According to rev-vdW-DF2, Ti(CH3CH(CH3)O)3(CH3C(CH3)O) adsorbed on Al-terminated γ-TiAl(110) has a net charge of the adsorbed species by Bader analysis of -2.55 e, a work function change upon adsorption at one adsorbate per 1.83 nm² of -0.76 eV and a harmonic ν$_{max}$ of the adsorbate of 3037 cm⁻¹. At the optB88-vdW//rev-vdW-DF2 level, the reaction dmap* → CH3N(CH3)CH2CH(CH2)O* + H* on Al-terminated θ-CuAl2(001) (dmap: 1-dimethylamino-2-propoxide) (remark: not checked against measurements; the surface itself rearranges) shows a ΔE$_{rxn}$ (species adsorbed separately) of 0.15 eV. At the HSE06 level, tetragonal (P42/nmc) ZrO$_{2}$ doped with 12.5 at.% Te (cation basis) (zero external stress, random alloy modelled by one Zr$_{28}$Te$_{4}$O$_{64}$ SQS) (remark: not checked against measurements; the tetragonal cell is distorted, and is tetragonal only on average; the cell is held, and may deform if free) shows a direction-averaged optical permittivity of 4.77. At the ωB97M-V//r2SCAN+rVV10 level, clean amorphous HfO$_{2}$ with adsorbed H$_{2}$S (molecular adsorption, coverage 0.84 nm⁻²) (remark: not checked against measurements; one small patch, and a learned potential made the glass; at best metastable, as a reacted form is lower in r2SCAN+rVV10) shows an electronic adsorption energy ΔE$_{ads}$, exothermic negative of -1.03 eV. According to r2SCAN, an O atom (bonded to 4 In; 3.61 Å from the defect) at an O vacancy (charge +2; the missing O was bonded to 4 In; nearest metals In at 2.2 Å, In at 2.3 Å, In at 2.3 Å, In at 2.7 Å and In at 3.6 Å) in am-In$_{2}$O$_{3}$ (remark: such values missed their lab check; a learned potential made the glass; includes a lasting rearrangement of the glass) has a nuclear quadrupole coupling constant C_Q of ¹⁷O of 2.01 MHz and an EFG asymmetry parameter η of 0.88. According to a mean-field microkinetic model on rev-vdW-DF2 (worse than guessing on published processes), thermal ALD of Ru on Ru(0001) from Ru(PhEt)(chd), then HI, then H2 (doses: 10 Pa for 2 s then 100 Pa for 10 s then 100 Pa for 10 s, with 5 s purges, PhEt: ethylbenzene, chd: 1,3-cyclohexadiene) (remark: this model missed its lab check; the model has no sink for the precursor's carbon, so any that stays limits growth; no growth of Ru; that may be false, as this functional puts deposition too far uphill) has a net growth per cycle (GPC) of Ru at 100 °C of 0.0081 atoms/nm². According to PBEsol + Landauer transport, bcc W asymmetric Σ27 35.4° (1 $\bar{4}$ 1)/($\bar{1}$1 $\bar{4}$ 5) grain boundary with interstitial O (stability rank 1 (of 88 sites, from the most stable down) by ML interatomic potential, 0.78 solute atoms per nm² of area) (remark: the same calculation in r2SCAN missed its lab check on pure metals' clean boundaries) has a RA_doped − RA_clean of 0.072 fΩ m², a resistance–area product (RA) of 1.44 fΩ m², a ⟨R⟩ for electrons impinging from the (1 $\bar{4}$ 1) grain of 57.8 %, a ⟨R⟩ for electrons impinging from the ($\bar{1}$1 $\bar{4}$ 5) grain of 57.0 % and a Landauer G/A of 0.3996 ×10¹⁵ S/m². At the r2SCAN level, a Zn atom (neighbours O at 1.89, 1.90, 1.95 and 2.34 Å; nearest metal Zn at 3.05 Å; 4.89 Å from the defect) at an O vacancy (charge +1; the missing O was bonded to 2 Ga and 2 Zn; nearest metals Zn at 1.9 Å, Ga at 2.0 Å, Ga at 2.5 Å, Zn at 2.6 Å and Zn at 3.1 Å) in a-Ga-Zn-O (cation ratio Ga:Zn = 1:1) (remark: not checked against measurements; a learned potential made the glass; the isotropic part lacks core polarization; this form is never the stable one in HSE06) shows an a$_{iso}$(⁶⁷Zn) of 13.2 MHz, a smallest-magnitude principal value of the ⁶⁷Zn hyperfine tensor of 12.4 MHz, a ⁶⁷Zn hyperfine coupling A$_{yy}$ (intermediate-magnitude principal value) of 12.7 MHz and a largest-magnitude principal value of the ⁶⁷Zn hyperfine tensor of 14.4 MHz. According to transition-state theory on rev-vdW-DF2//r2SCAN+rVV10 (no better than guessing on published processes), the initial uptake of tricarbonyl(trimethylenemethane)ruthenium after the inhibitor 2,2,6,6-tetramethyl-3,5-heptanedione (enol) (100 Pa; a full layer wherever it stays) on bare Ru(0001) versus amorphous SiO2 with 4.1 OH per nm² (precursor at 10 Pa) (remark: this method missed its lab check on sticking probabilities; first steps on ideal surfaces, not a film's selectivity; one patch of a glass that a learned potential made; the reference surface relaxed to a lower form; the slab has a lower form; this approach missed its lab check on selectivity; uptake on Ru(0001) is rough; uptake on SiO2 is rough) has a lg of the substrate-to-substrate uptake rate ratio, Ru(0001) divided by SiO$_{2}$, T = 150 °C of -15.6. According to RPBE on rescaled r2SCAN geometries, an isolated [2$\bar{1}$$\bar{1}$0] nanowire with a diameter of 0.48 nm, made of hexagonal NbSi$_{2}$ in P6$_{2}$22, #180 (6 atoms per unit cell, composition Nb$_{2}$Si$_{4}$) (remark: this method missed its lab check on elements' work functions; partly reconstructed from the ideal cut; counted from a Fermi level inside its gap) has a workfunction ϕ of 4.21 eV. At the HSE06 on r2SCAN geometries level, a Ga atom (bonded to 5 O; 1.96 Å from the defect) at an O vacancy (charge +2; the missing O was bonded to 1 In, 1 Ga and 2 Zn; nearest metals Zn at 1.9 Å, Ga at 2.0 Å, In at 2.0 Å, Zn at 2.7 Å and Zn at 3.7 Å) in amorphous In-Ga-Zn oxide (In:Ga:Zn = 2:1:1) (remark: such values missed their lab check; a learned potential made the glass; includes a lasting rearrangement of the glass) shows a ⁷¹Ga NMR quadrupolar coupling parameter C_Q of 27.8 MHz. According to ωB97M-V/SMD//B3LYP-D4, Ga–N bond cleavage in Ga(OH)$_{2}$(H$_{2}$O)-NHGa(OH)$_{2}$(H$_{2}$O) (a cluster model of GaN) by HF$_{2}$⁻ in aqueous solution (3 extra explicit H2O, [etchant] = 1 M, incoming ligand coordinates to the metal first) (remark: this method missed its lab check; includes the metal's uptake of water; the metal may hold too few waters; forms with a further bridge, which can be much lower, were left out) has a product-complex free energy at 25 °C, referenced to the free reactants of -37.5 kJ/mol. According to ωB97X-D3(BJ), the gas-phase protonolysis TS for NbBr$_{5}$ + HCl → NbBr$_{4}$Cl + HBr (via the spin-singlet route) has an imaginary frequency magnitude of 571 cm⁻¹ and a Hirshfeld partial charge summed over the first reactant's atoms of 0.05 e. At the RPBE//rev-vdW-DF2 level, C2H6 adsorbed on Mo(111) (remark: the same calculation in rev-vdW-DF2 missed its lab check) shows an adsorbate binding energy (negative = attractive) of 0.15 eV and a formation energy relative to CH$_{4}$(g) and H$_{2}$(g) of 0.97 eV. According to HSE06 on r2SCAN geometries, an O atom (bonded to 1 In and 3 Zn at 1.92 to 2.20 Å) (the higher in coupling of 2 such) in a-In-Zn-O (cation ratio In:Zn = 1:3) (non-defective cell, melt-quench realization 3) (remark: such values missed their lab check; a learned potential made the glass) has a nuclear quadrupole coupling constant C_Q of ¹⁷O of 2.79 MHz. At the RPBE + a wind-force scattering model level, the Mo solute–vacancy exchange jump into a neighboring Rh site of cubic Rh in Fm$\bar{3}$m, #225 (2.69 Å hop along (0, 0.5, 0.5) in fractional coordinates) (remark: the same calculation in r2SCAN missed its lab check; its sign is often wrong in transition metals) shows a wind effective valence times resistivity, K, with the current parallel to the atomic jump (negative sign for a wind force along the electron flow) of 143 μΩ-cm.